Task: estimate the hybrid DFT (HSE06) result for Ge on the Be site (Ge_Be) in Ag₂BeGeSe₄ (I4̄) (remark: further charges may be stable).
Answer: transition level above valence band (+2/0) 0.80 eV and transition level below conduction band (+2/0) 0.90 eV

Task: estimate the r²SCAN with spin–orbit coupling result for RbCr₃S₃ (P6₃/m).
Answer: orbital moments (spins along c, Cr) -0.012 μB and orbital moments (spins along a, Cr) -0.010 μB

Q: What does DFT (r2SCAN) give for Li6AgU2N6 (P-31c)?
A: The field gradient Vzz (Li) is 0.068 ×10²¹ V/m², the field gradient's asymmetry (Li) is 0.85, the quadrupole coupling size (Li) is 0.066 MHz, the highest NQR line (Li) is 0.037 MHz, the field gradient Vzz (Ag) is 4.68 ×10²¹ V/m² and the field gradient's asymmetry (Ag) is 0.01.

Task: estimate the optB86b-vdW result for Li (Im3̄m).
Answer: longitudinal speed of sound 5.86 km/s, transverse speed of sound 2.81 km/s and Debye temperature 303 K
In experiments on it, the longitudinal speed of sound is 6000 m/s, the transverse speed of sound is 2.8 km/s and the Debye temperature is 344 K (calorimetric, limit T to 0 K).

Task: estimate the HSE06 with spin–orbit coupling result for Bi2O2S (Pnnm).
Answer: undoped conductivity over relaxation time (a, 600 K) 4.7e-05 ×10¹⁸ per Ω m s, undoped conductivity over relaxation time (b, 600 K) 1.8e-05 ×10¹⁸ per Ω m s and undoped conductivity over relaxation time (c, 600 K) 5.2e-05 ×10¹⁸ per Ω m s

Task: estimate the DFT (r2SCAN) result for the 193Ir Mössbauer spectrum of NiIrSb (P4/nmm).
Answer: quadrupole splitting (Ir) -1.09 mm/s, field gradient Vzz (Ir) -7.10 ×10²¹ V/m² and field gradient's asymmetry (Ir) 0.00

Q: What does DFT (r2SCAN) give for IrPdPt (C2/m)?
A: The field gradient Vzz (Ir) is -2.29 ×10²¹ V/m², the field gradient's asymmetry (Ir) is 0.55, the quadrupole coupling size (Ir) is 45.1 MHz and the highest NQR line (Ir) is 23.7 MHz.

Q: What does HSE06 with spin–orbit coupling give for holes in Ta₃Ru₅B₂ (P4/mbm)?
A: The Seebeck coefficient at 300 K (doping 1e+21 per cm³) is -8 μV/K.

Q: What does DFT (r2SCAN) give for Li₂O₂ (P6̄2m)?
A: The hole polaron mass is 9.0 m_e.

Q: What does DFT (r2SCAN) give for CuHPO₄ (R3̄) (evaluated at temperature T = 300 K)?
A: The lattice thermal conductivity (a) is 2.9 W/(m K), the lattice thermal conductivity (b) is 2.9 W/(m K) and the lattice thermal conductivity (c) is 3.6 W/(m K).

Task: estimate the r²SCAN with spin–orbit coupling result for MgTi2Co3 (P4/mmm).
Answer: magnetic anisotropy constant -0.31 MJ/m³ and magnetic anisotropy energy -0.053 meV per magnetic atom

Q: What does hybrid DFT (HSE06) give for NaLi₂HfF₈ (I4̄)?
A: The sizes of the largest moments within atomic spheres (F) is 0.20 μB.